First-principles data

Within r2SCAN+rVV10, an unsupported (110) nanosheet comprising 6 cationic layers of t-Hf0.5Zr0.5O2 (P42/nmc) (cations ordered in alternating Hf and Zr planes, 4 H2O added to each face of the 26 Å² surface cell, Miller indices for a 3.6 × 3.6 × 5.2 Å cell) (remark: not checked against measurements; some molecules are loosely bound and turn easily; sensitive to the arrangement of H; the k-mesh can miss a band edge) is found to have an average ionization potential of the two surfaces of 6.55 eV, an electron affinity referenced to the mean vacuum level of the two surfaces of 1.75 eV and a calculated band gap Eg (counting any surface states) of 4.81 eV.
the splitting of an adsorbed NCCN molecule into 2 CN adspecies on Ru(0001) was studied in harmonic transition-state theory on optB88-vdW//rev-vdW-DF2 (remark: the same calculation in rev-vdW-DF2 missed its lab check on barriers), where its lg(k_fwd/s⁻¹) at 200 °C equals 7.4, its lg(k_fwd/s⁻¹) at 300 °C equals 8.3, its lg(k_fwd/s⁻¹) at 400 °C equals 9.0 and its log10 of the reverse rate constant in s⁻¹ at 300 °C, per site at unit coverages equals -1.6.
the reaction NH2* + NH* → NH3* + N* on N-terminated ε-TaN(10-11) was studied in rev-vdW-DF2 (remark: not checked against measurements), where its energy change of the surface reaction, each species adsorbed on its own equals 1.19 eV.
The band of the Hf-N stretch of N bonded to two C and Hf (mixed with the torsion of CH3 bonded to C; the 3rd highest in wavenumber of 3 such; 2 modes per cell) at the reacting site after the step O-H* + Hf(NEtMe)4 → O-Hf(NEtMe)3* + HNEtMe on hydroxylated α-cristobalite SiO2(101) (single silanols, 4.9 OH/nm²) (supercell cross-section 1.6 nm²) was studied in rev-vdW-DF2 (remark: such values missed their lab check in r2SCAN+rVV10; the product may have lower forms; less sure, as it couples to atoms that were held), where its ω_harm (intensity-weighted mean) equals 296 cm^-1.
Al interstitial in a-Ta2O5 (q = +3, EF = Eg/2 above the VBM, average of the lowest-energy sites of all cells) was studied in DD-PBE0 on r2SCAN geometries (remark: not checked against measurements; a learned potential made the glass), where its solution energy relative to a free Al atom equals -9.36 eV.
An O atom (bonded to 2 In and 2 Zn; 3.82 Å from the defect) at interstitial H (charge -1; as a hydroxyl; nearest metals Zn at 2.3 Å, Zn at 2.4 Å, In at 2.7 Å, Zn at 2.7 Å and Zn at 2.8 Å) in amorphous In-Zn mixed oxide with a molar In-to-Zn ratio of 1:3 was studied in HSE06 on r2SCAN geometries (remark: such values missed their lab check; a learned potential made the glass; it may ionize in a larger cell; metals trap two of the electrons, and in HSE06 such forms are almost never as stable as charge +1; the sign means little, as η is near 1), where its C_Q(¹⁷O) equals -2.08 MHz.
Within harmonic transition-state theory on optB88-vdW//rev-vdW-DF2, dissociation of adsorbed SiH2F2 into adsorbed SiH2F and an adsorbed F atom on Si-terminated MnP-type RhSi(011) (axes b < a < c) (remark: the same calculation in rev-vdW-DF2 missed its lab check on barriers; further bonds break past the saddle) is found to have a lg(k_fwd/s⁻¹) at 200 °C of 9.1, a lg(k_fwd/s⁻¹) at 300 °C of 9.7, a lg(k_fwd/s⁻¹) at 400 °C of 10.1, a log10 of the reverse rate constant in s⁻¹ at 300 °C, per site at unit coverages of 2.2 and a log10 of the reaction probability per gas-surface collision at 300 °C of -2.3.
Within r2SCAN+rVV10, the reaction SiH2Cl* → SiH2* + Cl* (further dissociation; following SiH2Cl2 → SiH2Cl* + Cl*; the grafted Si is bonded to three Mo of the surface) on bare Mo(110) (1.12 nm² cell) (remark: not checked against measurements) is found to have an activation energy Ea of 0.22 eV and a reverse activation energy of 0.74 eV.
The reaction Si-N + NH3 → Si-NH2 + H-N of one molecule with one Si-N bond in hydrogenated amorphous SiCN with 39 atomic percent hydrogen (simulated as Si36N22C28H54) (single representative site, d(Si–N) = 1.77 Å, attacked Si coordination: 1 N + 3 C, leaving N coordination: 3 Si, ∠Si–N–Si = 113° and 119° to the breaking bond) was studied in r2SCAN on r2SCAN+rVV10 geometries (remark: the same calculation in r2SCAN+rVV10 missed its lab check on reaction energies; the glass is a bond-switching model), where its E(product) − E(empty glass) − E(free molecule) equals 1.38 eV.
Within r2SCAN, P-doped 3C-SiC (F-43m) with 3.7% of the C sites substituted (1.8×10²¹ cm⁻³) (periodic dopants in charge state q = 0, undoped lattice parameters from r2SCAN, w/o SOC) (remark: the same calculation in HSE06 missed its lab check) is found to have a calculated Δ(EC − EV) on doping for the host-like band edges of -0.138 eV.
Within r2SCAN+rVV10, an orthorhombic (Pca2_1) Hf0.5Zr0.5O2(001) ferroelectric capacitor with Mo(110) electrodes at zero bias (8 cation planes thick, ordered alloy, at -1% biaxial strain, bcc Mo strained to fit the film, abrupt single-domain model, polarization counted from cubic fluorite, at the interface that the polarization points toward) (remark: not checked against measurements) is found to have an areal density of contacts between hafnium in the film and molybdenum in the electrode of 14.2 per nm², a shortest Hf(film)–Mo(electrode) distance of 2.87 Å and a mean interfacial bond length between film Hf and electrode Mo of 3.26 Å.
Within RPBE ΔSCF on r2SCAN+rVV10 geometries, a Cl atom (bonded to Hf, and to Ti of the surface; one of 3 alike) of intact adsorbed HfCl4 on clean C54-TiSi2(001) (adsorbed at an areal density of 0.64/nm²) (remark: its lab check passed, but had no case like this; the thin slab distorts; the surface is metastable, as it has a lower form; partly dissociated, with a bond stretched by over 18%) is found to have a Cl 2p3/2 BE (vs. EF, one-point calibration to experiment) of 199.08 eV.
SiH3CH3 adsorbed on Si-terminated NiSi2(111) was studied in r2SCAN+rVV10//rev-vdW-DF2 (remark: the same calculation in rev-vdW-DF2 missed its lab check on binding energies), where its adsorption Gibbs free energy ΔG_ads(T, p) at T = 200 °C and p = 10 Pa, harmonic approximation equals 0.77 eV, its adsorption Gibbs free energy ΔG_ads(T, p) at T = 300 °C and p = 10 Pa, harmonic approximation equals 0.98 eV and its adsorption Gibbs free energy ΔG_ads(T, p) at T = 400 °C and p = 10 Pa, harmonic approximation equals 1.18 eV.
Within optB88-vdW//rev-vdW-DF2, the reaction Al(C2H5)3Cl* + RuCl(CO)3* → Al(C2H5)2Cl* + Ru(C2H5)Cl(CO)3* on Al-terminated RuAl(100) (remark: this method puts whole depositions too far uphill; a pose with a barely broken bond is lower) is found to have an energy change of the surface reaction, each species adsorbed on its own of 0.23 eV.
The band of the bend of OH bonded to two Hf (the higher in wavenumber of 2 such; one mode per cell) at the reacting site after the step O-H* + SiMe3Cl → O-SiMe3* + HCl on hydroxylated monoclinic HfO2(-111), with 2.3 terminal OH and 2.3 bridging OH per nm² (1.3 nm² cell) was studied in r2SCAN+rVV10 (remark: such values missed their lab check in r2SCAN+rVV10; the product may have lower forms), where its harmonic vibrational frequency equals 984 cm^-1.
Within PBE0-D3(BJ)//ωB97X-D3(BJ), the gas-phase dissociative ionization e⁻ + MoCp2(OH)2 → MoCp2(OH)⁺ + OH + 2 e⁻ (remark: not checked against measurements) is found to have a 0 K thermochemical limit for the reaction of 8.48 eV.
the third transition state in the aqueous cleavage of the Si-C bond of SiF3-CH3 (a cluster model of a low-k organosilicate) by HF2⁻ (4 further explicit waters, etchant at 1 mol/L, associative path; at this point: Si-C breaks and 3 H transfers) was studied in B3LYP-D4/C-PCM, where its Si–C_LG distance (LG: leaving group) equals 2.196 Å and its modulus of the imaginary frequency ωi equals 1297 cm^-1.
Within r2SCAN, Al2O3 [R-3c] (corundum-type structure, in tension along [10-10], other stresses relaxed) is found to have a lowest normal-mode frequency of a small supercell at tensile strain ε = 10% (centre-of-mass translations omitted, negative for an unstable mode) of 5.63 THz.
Within r2SCAN+rVV10, one triplet O2 molecule in carbon-bridged OSG (SiCOH) with bridging CH2:O = 1:3 (model Si32C16O48H32) (lowest-energy site in one cell, centered 2.33 Å from the nearest atom of the pristine glass, shortest contact O–H 2.52 Å) (remark: not checked against measurements; the glass is a bond-switching model; the search can miss sites where the gas takes an electron or reacts) is found to have a solution energy (relative to the free gas, negative if bound) of -0.26 eV and a zero-point energy (ZPE) contribution to the energy of solution of 0.02 eV.
Within PBEsol, a missing silicon atom in tetragonal Si1 Ta2 [I4/mcm, no. 140] (remark: the same calculation in r2SCAN missed its lab check on diffusion in compounds) is found to have an E_f,eff (300 °C, stoichiometric composition) of 2.51 eV.
The reaction B-O + H2O → B-OH + H-O of one molecule with one B-O bond in borosilicate glass with a 4:15 molar ratio of boron to silicon (model composition Si30B8O72) (one site chosen for a low-lying TS, bond length 1.36 Å, attacked B neighbors: 3 O, leaving O neighbors: 1 B + 1 Si, B–O–Si angle: 141°) was studied in PBE0-D3(BJ) on r2SCAN+rVV10 geometries (remark: not checked against measurements; the glass is a bond-switching model), where its reactant complex energy with respect to the isolated molecule and the empty glass equals -0.49 eV.
Within LC-ωPBE-D3(BJ)/SMD//B3LYP-D4, Si–H bond scission by H3PO4(aq) in the Si(SiH3)3–H cluster model of Si (direct reaction in 1 M etchant without forming an adduct, 3 extra explicit solvent waters) (remark: this method missed its lab check; the change with temperature is unreliable) is found to have a log10 of the pseudo-first-order Eyring rate constant per bond in s⁻¹ at 80 °C and 1 mol/L etchant of -5.5 and a log10 of the pseudo-first-order Eyring rate constant per bond in s⁻¹ at 160 °C and 1 mol/L etchant of -3.7.
Within harmonic transition-state theory on optB88-vdW//rev-vdW-DF2, H atom transfer from adsorbed TiHBr3 to the Al-terminated Al3Ti(110) surface, leaving TiBr3* (remark: the same calculation in rev-vdW-DF2 missed its lab check on barriers; the program warned about an electronic state) is found to have a log10 of the reverse rate constant in s⁻¹ at 300 °C, per site at unit coverages of 10.2.
Within harmonic transition-state theory on rev-vdW-DF2, the reaction Ir(Cp)* → Ir(cyclo[CCHCHCHCH])* + H* on Ir(211) (remark: this method missed its lab check on barriers) is found to have a lg(k_fwd/s⁻¹) at 200 °C of 7.2, a lg(k_fwd/s⁻¹) at 300 °C of 8.2, a lg(k_fwd/s⁻¹) at 400 °C of 9.0 and a log10 of the reverse rate constant in s⁻¹ at 300 °C, per site at unit coverages of 5.7.
Within r2SCAN+rVV10, a single Pt atom adsorbed on unsupported monolayer h-BN with an O-substituted B vacancy (3 rim sites occupied by O) (adsorption geometry, 71-atom sheet under periodic boundary conditions) is found to have an E_HOMO − E_vac (atom side) of -5.42 eV and a lowest unoccupied level relative to vacuum on the atom side of -3.26 eV.
Within rev-vdW-DF2//r2SCAN+rVV10, the etch step *GaCl2 + HF(g) → *GaCl2-F + H (on 1 N) (HF splitting its H-F bond) on GaN(0001), with three Cl for every four top Ga atoms (1.05 nm^2 surface supercell) (remark: not checked against measurements; other bonds change too; the polar slab has an unscreened field; the product isn't quite the equation's) is found to have a ΔE_rxn (separated reactants → product) of 0.68 eV.
Within ωB97X-D3(BJ), gaseous Ru(CO)4(PH3)⁻ (doublet, anion of: tetracarbonyl(phosphine)ruthenium) (remark: the ion is at best metastable) is found to have a Ru partial atomic charge (Hirshfeld) of 0.08 e, a lowest Hirshfeld charge on any carbonyl ligand of -0.37 e, a maximum Hirshfeld partial charge among the CO ligands of -0.22 e, a Hirshfeld (stockholder) charge on the phosphane ligand of -0.02 e, a Hirshfeld spin population on the Ru atom of 0.21 and a lowest net spin Nα − Nβ on one CO ligand (Hirshfeld partitioning) of 0.01.
A Si atom (in SiH; bonded to H, and to 3 Rh of the surface) of reacted SiH2I2 (split into SiH (on Rh), H (on Rh) and 2 × I (on Rh)) on adsorbate-free Rh (111) facet (adsorbed at an areal density of 1.01/nm²) was studied in r2SCAN+rVV10 (remark: other products may be lower), where its length of the Si–H bond equals 1.49 Å, its shortest Si–Rh bond length to the surface equals 2.27 Å, its longest Si–Rh bond length to the surface equals 2.29 Å and its height relative to the topmost heavy atom of the surface before adsorption equals 1.7 Å.
H_O in a-InGaZnO4 (cooling rate 270 K/ps) (EF at the CBM, chemical potentials referenced to ½O2 and ½H2) was studied in r2SCAN (remark: a learned potential made the glass; not checked against measurements; some of its traps are shallow in r2SCAN, and may ionise in a larger cell), where its std. dev. of formation energy over sites, q = -1 equals 0.62 eV.
Bis(ethylcyclopentadienyl)ruthenium adsorbed on a full inhibitor layer of HCOOH (bound by HCOOH + NH2* → CHO2* + NH3; 4.3 per nm²) on amorphous Si3N4 surface with 4.3 NH2 nm⁻² and 4.3 NH nm⁻² (simulation cell cross-section 1.16 nm²) was studied in transition-state theory on HSE06-D3(BJ)//r2SCAN+rVV10 (remark: not checked against measurements; one patch of a glass that a learned potential made; the slab has a lower form; with estimated vibrations), where its molecular desorption activation energy from the local Arrhenius slope at 250 °C equals 1.06 eV, its log10 of the rate coefficient for molecular desorption in s⁻¹ at 150 °C equals 5.6, its log10 of the rate coefficient for molecular desorption in s⁻¹ at 250 °C equals 8.1 and its log10 of the rate coefficient for molecular desorption in s⁻¹ at 350 °C equals 9.7.
ZrO2:La,F (antipolar Pbca, La = 3.12% of cations, F = 1.56% of anions) (zero pressure, one Zr31LaO63F SQS) was studied in PBEsol (remark: not checked against measurements), where its pseudocubic short-axis length equals 5.047 Å, its intermediate pseudo-cubic cell parameter equals 5.095 Å and its largest of the three pseudocubic cell lengths equals 5.260 Å.
A Cl atom (in Cl2HSi; bonded to Si, and to Ti of the surface; one of 2 alike) of reacted SiHCl3 (split into Cl2HSi (on Ti) and Cl (on Ti)) on bare TiN(100) (coverage 0.86 per nm²) was studied in r2SCAN ΔSCF on r2SCAN+rVV10 geometries (remark: its lab check passed, but had no case like this; other products may be lower), where its Cl 2p3/2 BE (vs. EF, one-point calibration to experiment) equals 199.85 eV.